Sc on Hf's site next to W on Hf's site in HfZrO4 (space group Pc) (polar orthorhombic phase, Hf and Zr in alternate (001) planes, charge 0, spin 1/2, about C1 symmetry, nucleus: O with 1 W at 2.06 Å, 2 Zr at 2.17 to 2.30 Å and 1 Hf at 2.28 Å, 2.06 Å from the atom with the most spin) was studied in HSE06 hybrid DFT, where its isotropic ¹⁷O hyperfine coupling a equals 0.46 MHz, its axial ¹⁷O hyperfine coupling b (A∥ = a + 2b) equals -4.92 MHz, its quadrupole coupling eQVzz/h of ¹⁷O equals -2.14 MHz, its field-gradient asymmetry η equals 0.69, its net spin on the atom (in its Voronoi cell) equals 0.038 electrons and its net p spin on the atom (in its PAW sphere) equals 0.011 electrons.
Within DD-PBE0 on HSE06 geometries, the C–Ca complex (C_{O}–Ca_{Hf}) in monoclinic hafnium dioxide (space group P2_1/c, no. 14) (charge 0, spin 1, on the O site with 3 Hf at a mean 2.08 Å, about C1 symmetry, nucleus: O with 4 Hf at 2.10 to 2.28 Å, 2.57 Å from the atom with the most spin) is found to have an isotropic ¹⁷O hyperfine coupling a of -13.2 MHz, an axial ¹⁷O hyperfine coupling b (A∥ = a + 2b) of -3.11 MHz, a quadrupole coupling eQVzz/h of ¹⁷O of -1.09 MHz and a net spin on the atom (in its Voronoi cell) of 0.045 electrons.
Within DD-PBE0 on HSE06 geometries, a Li substitutional on Al in α-aluminium oxide (space group R-3c, no. 167) (charge -1, spin 1/2, about C1 symmetry, nucleus: O with 4 Al at 1.87 to 2.01 Å, 2.49 Å from the atom with the most spin) is found to have an isotropic ¹⁷O hyperfine coupling a of -18.1 MHz, an axial ¹⁷O hyperfine coupling b (A∥ = a + 2b) of -17.1 MHz, a quadrupole coupling eQVzz/h of ¹⁷O of -1.13 MHz and a net spin on the atom (in its Voronoi cell) of 0.094 electrons.